{"compound": "AlN", "system": "point defect Co_Al, net spin 5 μB at charge +1 and 4 μB at charge 0", "method": "DFT-HSE06", "remark": "such values missed their lab check", "relaxation energy (charge +1, from the geometry of charge 0) [eV]": 0.53, "Huang Rhys factor (charge +1, from the geometry of charge 0)": 6.0, "effective phonon energy (charge +1, along the +1/0 configuration coordinate) [meV]": 77, "relaxation energy (charge 0, from the geometry of charge +1) [eV]": 0.55, "Huang Rhys factor (charge 0, from the geometry of charge +1)": 6.2, "effective phonon energy (charge 0, along the +1/0 configuration coordinate) [meV]": 80}
{"compound": "beta-Ga₂O₃", "space_group": "C2/m", "system": "point defect Se_O, on the O site with 4 Ga neighbours at a mean 2.01 Å, net spin 0 μB at charge +6 and 1 μB at charge +5", "method": "DFT-r2SCAN", "remark": "it has rearranged away from the named sites; one charge is never the lowest (negative U); an unsure charge correction; such values missed their lab check", "relaxation energy (charge +6, from the geometry of charge +5) [eV]": 1.80, "Huang Rhys factor (charge +6, from the geometry of charge +5)": 36, "effective phonon energy (charge +6, along the +6/+5 configuration coordinate) [meV]": 47, "effective phonon energy (charge +5, along the +6/+5 configuration coordinate) [meV]": 31}
{"compound": "HfO₂", "space_group": "Pca2₁", "system": "point defect N_O, on the O site with 4 Hf neighbours at a mean 2.18 Å, net spin 1 μB at charge 0 and 0 μB at charge -1, in a metastable form at charge 0", "method": "HISS", "remark": "such values missed their lab check", "relaxation energy (charge 0, from the geometry of charge -1) [eV]": 1.30, "Huang Rhys factor (charge 0, from the geometry of charge -1)": 40, "effective phonon energy (charge 0, along the 0/-1 configuration coordinate) [meV]": 28, "relaxation energy (charge -1, from the geometry of charge 0) [eV]": 1.40, "Huang Rhys factor (charge -1, from the geometry of charge 0)": 41, "effective phonon energy (charge -1, along the 0/-1 configuration coordinate) [meV]": 30}
{"compound": "c-In₂O₃", "system": "point defect Na_In, on the In site with 6 O neighbours at a mean 2.18 Å, net spin 1 μB at charge -1 and 0 μB at charge -2", "method": "DFT-HSE06", "remark": "one charge is never the lowest (negative U); from an extrapolated curve; such values missed their lab check", "relaxation energy (charge -1, from the geometry of charge -2) [eV]": 0.84, "Huang Rhys factor (charge -1, from the geometry of charge -2)": 28}
{"compound": "HfZrO4", "space_group": "Pc", "system": "vacancy of O next to a vacancy of Zr, on the O site with 1 Hf + 2 Zr neighbours at a mean 2.11 Å, net spin 1 μB at charge -1 and 0 μB at charge -2", "method": "DFT-r2SCAN", "remark": "one charge is never the lowest (negative U); such values missed their lab check", "relaxation energy (charge -1, from the geometry of charge -2) [eV]": 0.74, "Huang Rhys factor (charge -1, from the geometry of charge -2)": 20, "effective phonon energy (charge -1, along the -1/-2 configuration coordinate) [meV]": 27, "relaxation energy (charge -2, from the geometry of charge -1) [eV]": 1.37, "Huang Rhys factor (charge -2, from the geometry of charge -1)": 41, "effective phonon energy (charge -2, along the -1/-2 configuration coordinate) [meV]": 29}
{"compound": "GaN", "system": "Hᵢ-Al_Ga pair, net spin 1 μB at charge 0 and 0 μB at charge -1", "method": "HISS", "remark": "one charge is never the lowest (negative U); the pair isn't bound at some charges; such values missed their lab check", "relaxation energy (charge 0, from the geometry of charge -1) [eV]": 1.09, "Huang Rhys factor (charge 0, from the geometry of charge -1)": 23, "effective phonon energy (charge 0, along the 0/-1 configuration coordinate) [meV]": 44, "relaxation energy (charge -1, from the geometry of charge 0) [eV]": 1.29, "Huang Rhys factor (charge -1, from the geometry of charge 0)": 24, "effective phonon energy (charge -1, along the 0/-1 configuration coordinate) [meV]": 51}
{"compound": "Si", "system": "B_Si-Au_Si pair, net spin 1 μB at charge +1 and 2 μB at charge 0", "method": "DFT-r2SCAN", "remark": "the spin is unsure; such values missed their lab check", "relaxation energy (charge +1, from the geometry of charge 0) [eV]": 0.03, "Huang Rhys factor (charge +1, from the geometry of charge 0)": 1.7, "effective phonon energy (charge +1, along the +1/0 configuration coordinate) [meV]": 20, "relaxation energy (charge 0, from the geometry of charge +1) [eV]": 0.03, "Huang Rhys factor (charge 0, from the geometry of charge +1)": 1.6, "effective phonon energy (charge 0, along the +1/0 configuration coordinate) [meV]": 20}
{"compound": "monoclinic ZrO₂", "system": "point defect N_O, on the O site with 3 Zr neighbours at a mean 2.09 Å, net spin 0 μB at charge +3 and 1 μB at charge +2, in a metastable form at charge +2", "method": "DFT-HSE06", "remark": "one charge is never the lowest (negative U); the spin is unsure; a lower electronic state was found; such values missed their lab check", "relaxation energy (charge +3, from the geometry of charge +2) [eV]": 1.92}
{"compound": "corundum (Al₂O₃)", "system": "point defect Ta_Al, net spin 1 μB at charge +1 and 2 μB at charge 0", "method": "DFT-r2SCAN", "remark": "such values missed their lab check", "relaxation energy (charge +1, from the geometry of charge 0) [eV]": 1.15, "Huang Rhys factor (charge +1, from the geometry of charge 0)": 15, "effective phonon energy (charge +1, along the +1/0 configuration coordinate) [meV]": 67, "relaxation energy (charge 0, from the geometry of charge +1) [eV]": 1.17, "Huang Rhys factor (charge 0, from the geometry of charge +1)": 16, "effective phonon energy (charge 0, along the +1/0 configuration coordinate) [meV]": 64}
{"compound": "4H-SiC", "system": "Fᵢ-Al_Si pair, on the hexagonal site of Si, net spin 0 μB at charge 0 and 1 μB at charge -1, in a metastable form at charge 0", "method": "DD-r2SCAN", "remark": "a lower electronic state was found; one charge is never the lowest (negative U); from an extrapolated curve; such values missed their lab check", "relaxation energy (charge -1, from the geometry of charge 0) [eV]": 3.75}
{"compound": "tetragonal SrTiO₃", "system": "point defect Os_Ti, net spin 2 μB at charge +2 and 3 μB at charge +1", "method": "HISS", "remark": "depends on the cell's size; may include a distortion of the host itself; such values missed their lab check", "relaxation energy (charge +2, from the geometry of charge +1) [eV]": 0.98, "Huang Rhys factor (charge +2, from the geometry of charge +1)": 17, "effective phonon energy (charge +2, along the +2/+1 configuration coordinate) [meV]": 51, "relaxation energy (charge +1, from the geometry of charge +2) [eV]": 1.01, "Huang Rhys factor (charge +1, from the geometry of charge +2)": 17, "effective phonon energy (charge +1, along the +2/+1 configuration coordinate) [meV]": 52}
{"compound": "rutile SnO₂", "system": "point defect Os_Sn, net spin 0 μB at charge +2 and 1 μB at charge +1, in a metastable form at charge +1", "method": "DFT-r2SCAN", "remark": "such values missed their lab check", "relaxation energy (charge +2, from the geometry of charge +1) [eV]": 0.67, "Huang Rhys factor (charge +2, from the geometry of charge +1)": 13, "effective phonon energy (charge +2, along the +2/+1 configuration coordinate) [meV]": 41, "relaxation energy (charge +1, from the geometry of charge +2) [eV]": 0.69, "Huang Rhys factor (charge +1, from the geometry of charge +2)": 13, "effective phonon energy (charge +1, along the +2/+1 configuration coordinate) [meV]": 42}
{"compound": "InGaZnO4", "space_group": "P2/m", "system": "Ga on Zn's site next to Zn on Ga's site, with its cations ordered, net spin 1 μB at charge +1 and 0 μB at charge 0, in a metastable form at charge +1", "method": "DD-r2SCAN", "remark": "from an extrapolated curve; such values missed their lab check", "relaxation energy (charge +1, from the geometry of charge 0) [eV]": 0.90, "Huang Rhys factor (charge +1, from the geometry of charge 0)": 29}
{"compound": "C", "space_group": "Fd-3m", "system": "Si on C's site next to a vacancy of C, net spin 1 μB at charge +1 and 2 μB at charge 0", "method": "DFT-r2SCAN", "remark": "one charge would lose its carrier to a band; from an extrapolated curve; such values missed their lab check", "relaxation energy (charge +1, from the geometry of charge 0) [eV]": 0.03, "Huang Rhys factor (charge +1, from the geometry of charge 0)": 0.25}
{"compound": "MgO", "space_group": "Fm-3m", "system": "Mn on Mg's site, net spin 3 μB at charge +2 and 4 μB at charge +1", "method": "DFT-HSE06", "remark": "such values missed their lab check", "relaxation energy (charge +2, from the geometry of charge +1) [eV]": 1.49, "Huang Rhys factor (charge +2, from the geometry of charge +1)": 22, "effective phonon energy (charge +2, along the +2/+1 configuration coordinate) [meV]": 63, "relaxation energy (charge +1, from the geometry of charge +2) [eV]": 1.69, "Huang Rhys factor (charge +1, from the geometry of charge +2)": 25, "effective phonon energy (charge +1, along the +2/+1 configuration coordinate) [meV]": 62}
{"compound": "rutile TiO₂", "space_group": "P4₂/mnm", "system": "point defect Mn_Ti, net spin 4 μB at charge -1 and 5 μB at charge -2", "method": "DD-r2SCAN", "remark": "depends on the cell's size; from an extrapolated curve; such values missed their lab check", "relaxation energy (charge -2, from the geometry of charge -1) [eV]": 1.15, "Huang Rhys factor (charge -2, from the geometry of charge -1)": 26}